rev-vdW-DF2 gives two α-In₂Se₃-type In₂S₃ layers, the upper one fourfold side down and the lower one fourfold side up, sliding from AcBbA BcCaB to AcBbA CaAbC stacking (sites labeled bottom to top, uppercase for anions and lowercase for cations) (remark: not checked against measurements; a layer's own planes slip at some shifts, so it may keep its form only by symmetry; this method probably binds layers somewhat too strongly) an interlayer binding energy Eb of 15.68 meV/Å^2.
r2SCAN meta-GGA gives a normal Si–Si bond plus one extra F atom near the interface of SiO₂ with strain-relaxed Si₀.₅Ge₀.₅(001) (Si₀.₅Ge₀.₅ side of interface 2, d = 0.7 Å) (remark: one site in one model; the passivant doesn't stay bonded at the defect; not checked against measurements) a binding energy of F (positive for bound) referenced to the F interstitial 8.8 Å deep in Si₀.₅Ge₀.₅, EF at midgap of Si₀.₅Ge₀.₅ of 1.08 eV and an energy gained by moving F from an interstitial site 8.8 Å into Si₀.₅Ge₀.₅ to the bound site, EF at the conduction-band edge of Si₀.₅Ge₀.₅ of 1.08 eV.
LAK on r2SCAN geometries predicts that an In atom (bonded to 6 O; to 7 O without the defect; 3.69 Å from the defect) at an O vacancy holding one H (charge +1; as H on metal; the missing O was bonded to 1 In and 2 Zn; nearest metals Zn at 1.8 Å, Zn at 1.9 Å, In at 2.0 Å, In at 3.2 Å and In at 3.7 Å) in amorphous In-Zn-O with In:Zn = 5:1 (remark: such values missed their lab check, which had only other elements; a learned potential made the glass; the sign means little, as η is near 1) has a quadrupole coupling constant C_Q of ¹¹⁵In of -242 MHz.
PBE0-D3(BJ) on r2SCAN+rVV10 geometries gives the reaction Hf-O + NH3 → Hf-NH2 + H-O of one molecule with one Hf-O bond in amorphous phase of Hf₂Si₂O₅N₂ (for one 1.96 Å Hf–O bond selected for low product energy, attacked Hf coordinated by 6 O, leaving O by 2 Hf, Hf–O–Hf angle 147°) (remark: not checked against measurements; a learned potential made the glass; other bonds change too; the search is unsure in glasses with a metal) a reactant complex energy with respect to the isolated molecule and the empty glass of -1.45 eV.
optB88-vdW on rev-vdW-DF2 geometries gives an ordered monolayer of the aminosilane C11H19NSi (O-H* + R-SiMe2(NMe2) → O-SiMe2R* + HNMe2, R = benzyl) on β-Si₃N₄(0001) surface with 6.0 OH/nm² and 6.0 NH/nm² (packing density 2 molecules/nm², 1 per supercell) (remark: not checked against measurements; the uncoated surface has a lower, rebuilt form) an energy change per molecule on reaction of the gas with the uncoated surface (negative if energy is released) of -1.40 eV.
DFT (PBEsol) gives Sr-Sn co-doped wurtzite AlN with 25% Sr and 25% Sn on the cation sites (fully relaxed, one Al₂₄Sr₁₂Sn₁₂N₄₈ SQS, uniform switching through the layered hexagonal (P6_3/mmc) structure) (remark: not checked against measurements) a ferroelectric switching barrier of 240.0 meV per formula unit and an energy difference between the reversed and initial states at fixed dopant positions of -5.7 meV per formula unit.
r2SCAN+rVV10 predicts that the etch step *Al + *OH + HF(g) → *Al-F + H2O(g) (HF turning OH into H2O; once the site has reacted with 1 HF) on clean α-Al₂O₃(1-102) surface (in-plane cell area of 1.22 nm²) (remark: not checked against measurements; a better way to the gas may need less; a lower path may exist) has an overall barrier height (greatest energy of any state above any preceding one, desorption steps included) of 3.43 eV.
r2SCAN meta-GGA predicts that a Ga atom (with a share of the trapped electrons; neighbours O at 1.88, 1.91 and 1.92 Å; nearest metal In at 2.65 Å; 3.42 Å from the defect) at interstitial H (charge -1; as a hydroxyl; nearest metals In at 2.4 Å, Ga at 2.4 Å, In at 2.6 Å, In at 2.6 Å and In at 3.1 Å) in amorphous In-Ga-O with In:Ga = 2:1 (remark: not checked against measurements; a learned potential made the glass; metals trap two of the electrons, and in HSE06 such forms are almost never as stable as charge +1; includes a lasting rearrangement of the glass; without the cell's charged background, about 0.2 eV higher per unit of positive charge; with the core hole its sign may differ) has a Ga 1s binding energy shift without final-state effects, relative to the Ga average in the defect-free film of 0.04 eV and a Ga 1s binding energy shift in the initial-state approximation, relative to the same atom without the defect of 0.15 eV.
r2SCAN on HSE06 geometries gives Re on Zn's site in wurtzite ZnO [P63mc] (charge +2, spin 3/2, about Cs symmetry, nucleus: O with 1 Re at 1.92 Å and 3 Zn at 2.03 to 2.15 Å, 1.92 Å from the atom with the most spin) (remark: in a test radical the isotropic part was over 25% off the all-electron value) a Fermi contact hyperfine coupling a_iso of ¹⁷O of -6.30 MHz and an anisotropic ¹⁷O hyperfine coupling constant b (A∥ = a + 2b) of -3.81 MHz.
HSE06 on r2SCAN geometries predicts that an O atom (bonded to 2 Ga and 1 Zn at 1.82 to 1.98 Å) in amorphous In-Ga-Zn-O (In:Ga:Zn = 2:3:1) (sample 4, generated by quenching, no defect introduced) (remark: such values missed their lab check; a learned potential made the glass) has a ¹⁷O NMR quadrupolar coupling parameter C_Q of 4.04 MHz.
rev-vdW-DF2 gives CH₂CHCHCH₂/Ir(100) (A = 1.19 nm²) a work function at a coverage of 3.4 per nm² of 4.03 eV and an average Bader charge per adsorbate at a coverage of 3.4 nm⁻² of -0.27 e.
r2SCAN meta-GGA gives an O atom (bonded to 3 Ga; 2.80 Å from the defect) at interstitial H (charge -1; as H on metal; nearest metals Ga at 1.5 Å, Ga at 2.7 Å, Ga at 2.9 Å, In at 3.2 Å and Ga at 3.3 Å) in amorphous In-Ga-O with In:Ga = 1:5 (remark: such values missed their lab check; a learned potential made the glass; usually not the lowest form at this charge; includes a lasting rearrangement of the glass) a ¹⁷O NMR quadrupolar coupling parameter C_Q of 6.07 MHz and an EFG asymmetry parameter η of 0.14.